We ran MS-B86bl on the (100) surface of RhMnCaP<sub>2</sub> in I-4m2, No. 119 (7.9 Å film) (remark: doubtful: it includes the strain energy of another functional's geometry) and found that its surface energy is 1.32 J/m2.
We ran DFT-HSE06 on the (10-10) surface of FeSc<sub>6</sub>Se<sub>2</sub> in P-62m, No. 189 (19.0 Å film) (remark: doubtful: it includes the strain energy of another functional's geometry) and found that its surface energy is 0.50 J/m2.
When the (110) surface of PbSbO2I in P21/m (11.0 Å film) is calculated with DFT-HSE06 (remark: doubtful: it includes the strain energy of another functional's geometry), the surface energy is 0.25 J/m2.
When the (11-20) surface of Cu<sub>2</sub>NiPd in R-3m, No. 166 (7.8 Å film) is calculated with EAM (force field), the surface energy is 1.73 J/m2.
When the (110) surface of ordered Ba<sub>0.5</sub>Sr<sub>0.25</sub>Ca<sub>0.25</sub> in F-43m, No. 216 (13.3 Å film) is calculated with DFT-PBEsol, the surface energy is 0.40 J/m2.
When the (100) surface of Au<sub>3</sub>Ge<sub>2</sub> in P-1, No. 2 (9.8 Å film) is calculated with DFT-PBEsol, the surface energy is 0.72 J/m2.
When the (11-20) surface of Mo<sub>2</sub>V<sub>3</sub> in R-3m, No. 166 (8.5 Å film) is calculated with WC (remark: doubtful: it includes the strain energy of another functional's geometry), the surface energy is 2.89 J/m2.
When the (001) surface of HfNi<sub>2</sub>Si in Pmma, No. 51 (18.1 Å film) is calculated with vdW-DF-cx (remark: doubtful: it includes the strain energy of another functional's geometry), the surface energy is 3.07 J/m2.
When the (010) surface of Sr2CuGe2 in C2/m (8.7 Å film) is calculated with DFT-HSE06 (remark: doubtful: it includes the strain energy of another functional's geometry), the surface energy is 0.82 J/m2.
When the (010) surface of WTi<sub>2</sub>ZrN<sub>2</sub> in Amm2, No. 38 (10.4 Å film) is calculated with DFT-r2SCAN, the surface energy is 2.05 J/m2.
When the (101) surface of Ru<sub>2</sub>Ti<sub>3</sub> in P4/mmm, No. 123 (11.9 Å film) is calculated with SevenNet-l3i5 (machine-learned potential), the surface energy is 2.08 J/m2.
When the (110) surface of Fe5Co3PtNi in P4mm (7.7 Å film) is calculated with PET-OMat-S (machine-learned potential), the surface energy is 2.23 J/m2.
When the (111) surface of Ni<sub>3</sub>Rh in Pm-3m, No. 221 (4.1 Å film) is calculated with DFT-r2SCAN (remark: doubtful: it includes the strain energy of another functional's geometry), the surface energy is 1.97 J/m2.
We ran PET-OMat-S (machine-learned potential) on the (010) surface of TlMnCl3 in Pnma (3.8 Å film) and found that its surface energy is 0.05 J/m2.
When the (100) surface of Ti<sub>2</sub>WHfO<sub>8</sub> in Cmmm, No. 65 (9.9 Å film) is calculated with r²SCAN+D3(BJ)-ATM, the surface energy is 1.32 J/m2.
When the (010) surface of Ni<sub>3</sub>PtSi<sub>4</sub> in P2<sub>1</sub>/m, No. 11 (3.4 Å film) is calculated with DFT-HSE06 (remark: doubtful: it includes the strain energy of another functional's geometry), the surface energy is 1.56 J/m2.
We ran optB88-vdW on the (10-10) surface of In<sub>3</sub>Pt<sub>2</sub>Ca<sub>3</sub> in P-62m, No. 189 (6.4 Å film) (remark: doubtful: it includes the strain energy of another functional's geometry) and found that its surface energy is 0.95 J/m2.
We ran r²SCAN+D3(BJ) on the (101) surface of ordered InAs<sub>0.5</sub>Sb<sub>0.5</sub> in P4/nmm, No. 129 (8.5 Å film) and found that its surface energy is 0.54 J/m2.
When the (010) surface of ScZr4In in Cmmm (14.1 Å film) is calculated with WC (remark: doubtful: it includes the strain energy of another functional's geometry), the surface energy is 1.98 J/m2.
We ran DFT-r2SCAN on the (100) surface of Rh<sub>2</sub>Ca<sub>2</sub>Sb in C2/c, No. 15 (19.2 Å film) and found that its surface energy is 1.19 J/m2.
We ran r²SCAN+rVV10 on the (101) surface of La2Ni2O5 in P42/m (8.3 Å film) and found that its surface energy is 1.50 J/m2.
When the (311) surface of Rh<sub>3</sub>Sc in Pm-3m, No. 221 (5.8 Å film) is calculated with PET-OMAD-S (machine-learned potential), the surface energy is 2.28 J/m2.
We ran DFT-r2SCAN on the (110) surface of GaNiFe<sub>2</sub> inverse Heusler alloy (6.0 Å film) and found that its surface energy is 1.96 J/m2.
When the (11-20) surface of Ti4InGeC2 in P-6m2 (6.2 Å film) is calculated with DFT-HSE06 (remark: doubtful: it includes the strain energy of another functional's geometry), the surface energy is 2.43 J/m2.